Computed values

Formula, Space group, System, Method, Result
GaAl₄P₃As₂, Cm, -, evGW0@r2SCAN, calculated E_g^dir 1.925 eV
NiV, P4/mmm, uniaxial [001] strain of +0.5%, TM, atomic volume 11.6 A^3/atom